Calculated properties

When the (110) surface of CuSn4 (Ccce) (11.4 Å film) is calculated with DFT-PBE, the work function φ is 4.14 eV.
When the (11-20) surface of ZrTiN2 (R-3m) (4.7 Å film) is calculated with DFT (LDA), the work function φ is 3.04 eV.
We ran DFT-PBEsol on the (001) orthorhombic HfMoSi surface (Pnma) (8.1 Å film) and found that its work function φ is 4.38 eV.
When the (110) orthorhombic Ti2CuAl surface (Pmmm) (9.2 Å film) is calculated with DFT-PBEsol, the work function φ is 4.38 eV.
When a (11-20) film of NaBiS2 (about 8 Å thick ({110} on the underlying cubic axes), with Ti for the outermost Bi) is calculated with LAK, the work function φ is 3.48 eV.
We ran DFT (LDA) on the (110) half-Heusler MgCuSn surface (8.8 Å film) and found that its work function φ is 4.52 eV.
When the (010) monoclinic ZrTiSi2 surface (P21/m) (7.4 Å film) is calculated with PW91, the work function φ is 3.73 eV.
When the (111) cubic Ru3Pt surface (Pm-3m) (6.6 Å film) is calculated with DFT-PBEsol, the work function φ is 5.18 eV.